Ra2SiO4 [#15]
functional: r²SCAN
first-step mass uptake from ice: 13.2 %

ScFeSi [#189]
functional: r²SCAN
average volume per atom: 16 Å3/atom

Sr6Ti9ReO26 [#164]
functional: r2SCAN+U
calculated density: 5.27 g cm⁻³
decomposition energy (negative if stable): 45 meV per atom
density of states at the Fermi level: 0.07 per eV per atom

NdTh2Sb3Te [#9]
functional: r2SCAN+rVV10
average volume per atom: 30 Å3/atom

NbV2Ga [P42/mmc], (111) surface
functional: r²SCAN
WF: 3.9 eV

YFeC2 [#38]
functional: r²SCAN
enthalpy of formation: -0.3 eV per atom

Ni2In2O5 [#147]
functional: r2SCAN+U
net magnetic moment μ: 0.0 μ_B/atom

ZrCo5Rh4 [#83]
functional: r²SCAN
net magnetic moment μ: 1.2 μ_B/atom

C18H16N4S2 [#14]
functional: HSE06+D3
calculated smallest valence-to-conduction band separation at the same k-point: 1.57 eV
calculated density: 1.43 g cm⁻³
decomposition energy (negative if stable): 326 meV per atom

MnFeF5 [#14]
functional: r2SCAN+U
bulk modulus B: 68 GPa

FeCoGe2 [#160]
functional: r²SCAN
calculated density: 6.77 g cm⁻³
decomposition energy (negative if stable): 110 meV per atom
atomization energy per atom: 4.29 eV per atom
density of states at the Fermi level: 0.32 per eV per atom

Mg10Si3O14F4 [Pnnm]
functional: G0W0 from r2SCAN
calculated difference between the direct and fundamental G0W0 band gaps without excitonic effects: 0.01 eV

Ni2SiS4 [#227]
functional: HSE
calculated smallest valence-to-conduction band separation at the same k-point: 1.97 eV

CaMnSi2O6 [#15]
functional: r2SCAN+U
net magnetic moment μ: 0.0 μ_B/atom

BaSnRuO5 [#160]
functional: r²SCAN
remark: the magnetic order is undecided
site magnetic moment (max.): 1.40 μ_B
magnitude of the spin polarization at the Fermi level: 65 %

Ca7LaCo8N8 [#119]
functional: r²SCAN
net magnetic moment μ: 0.0 μ_B/atom

Sr3YFeN4 [#188]
functional: r²SCAN
average volume per atom: 22 Å3/atom

Cs2CoO3 [Cmce]
functional: r²SCAN
average volume per atom: 22 Å3/atom

PtSi2O6 [C2]
functional: r²SCAN
enthalpy of formation: -2.1 eV per atom

ScAsS [#62], (210) slab
functional: r²SCAN
surface energy γ: 0.6 J m⁻²

TiVTe2 [#194], (10-12) slab
functional: r2SCAN+rVV10
surface energy γ: 0.9 J m⁻²

LaIn3O6 [Cmcm]
functional: r²SCAN
calculated density: 6.97 g cm⁻³
decomposition energy (negative if stable): 81 meV per atom
atomization energy per atom: 5.06 eV per atom

Li2Nb3O3 [#12]
functional: r²SCAN
enthalpy of formation: -1.9 eV per atom

YReNSeF2 [#166]
functional: r2SCAN+rVV10
calculated smallest valence-to-conduction band separation at the same k-point: 1.75 eV

ScTi3Co3Pd9 [#164]
functional: r²SCAN
average volume per atom: 14 Å3/atom

Ca2MnAl3 [#194], (11-24) slab
functional: r²SCAN
surface energy γ: 1.1 J m⁻²

Ga2HfTaN5 [#29]
functional: r²SCAN
average volume per atom: 12 Å3/atom

CuAlSn2P4 [#82]
functional: r2SCAN+rVV10
calculated density: 4.30 g cm⁻³
atomization energy per atom: 3.90 eV per atom

K2CuCl4 [#136]
functional: r2SCAN+U
calculated density: 2.28 g cm⁻³
decomposition energy (negative if stable): 31 meV per atom

orthorhombic PdS2
functional: HSE
calculated smallest valence-to-conduction band separation at the same k-point: 1.66 eV

TiVZn6 [#225]
functional: r²SCAN
calculated density: 7.13 g cm⁻³
decomposition energy (negative if stable): 8 meV per atom
atomization energy per atom: 2.43 eV per atom
density of states at the Fermi level: 0.43 per eV per atom

YRh(BO3)2 [#13]
functional: r²SCAN
net magnetic moment μ: 0.0 μ_B/atom